BaBe2(BO3)2 (Fddd)
functional: DFT-r2SCAN
rms displacement along one axis at 0 K (Ba): 0.039 Å
rms displacement along one axis at 0 K (Be): 0.059 Å
rms displacement along one axis at 0 K (B): 0.052 Å
rms displacement along one axis at 0 K (O): 0.058 Å